Simulation summary

With rev-vdW-DF2, we obtain for the reaction Ti(CH3)2Cp2(g) + 2 SiH4(g) → TiSi2(s) + 4 C2H2(g) + 4 CH4(g) (remark: this method missed its lab check, putting depositions too far uphill) an electronic energy of reaction of 4.48 eV, a free energy change of the reaction at 200 °C, 1 bar of each gas of 0.92 eV, a free energy change of the reaction at 300 °C, 1 bar of each gas of 0.16 eV and a free energy change of the reaction at 400 °C, 1 bar of each gas of -0.60 eV.
Calculations on the reaction WO2Cl2(g) + 2 H2(g) + 2/3 NH3(g) → W(s) + 1/3 N2(g) + 2 HCl(g) + 2 H2O(g) with r2SCAN+rVV10//rev-vdW-DF2 (remark: this method missed its lab check, putting depositions too far uphill) yield an electronic energy of reaction of 1.22 eV, a free energy change of the reaction at 200 °C, 1 bar of each gas of 0.87 eV, a free energy change of the reaction at 300 °C, 1 bar of each gas of 0.77 eV and a free energy change of the reaction at 400 °C, 1 bar of each gas of 0.66 eV.
Calculations on the reaction Ir(hfac)(CO)2(g) → 5/6 IrF6(s) + 1/6 Ir(s) + 5 C(s) + 2 CO2(g) + HF(g) (hfac: hexafluoroacetylacetonate) with RPBE//rev-vdW-DF2 (remark: this method missed its lab check, putting depositions too far uphill) yield an electronic energy of reaction of 0.02 eV, a free energy change of the reaction at 200 °C, 1 bar of each gas of -1.19 eV, a free energy change of the reaction at 300 °C, 1 bar of each gas of -1.42 eV and a free energy change of the reaction at 400 °C, 1 bar of each gas of -1.65 eV.
Calculations on the reaction NiCp(NO)(g) + 23/2 O3(g) → Ni(s) + 5 CO2(g) + 1/2 N2(g) + 23/2 O2(g) + 5/2 H2O(g) with RPBE//rev-vdW-DF2 (remark: this method missed its lab check, putting depositions too far uphill) yield an electronic energy of reaction of -42.87 eV, a free energy change of the reaction at 200 °C, 1 bar of each gas of -47.45 eV, a free energy change of the reaction at 300 °C, 1 bar of each gas of -48.46 eV and a free energy change of the reaction at 400 °C, 1 bar of each gas of -49.43 eV.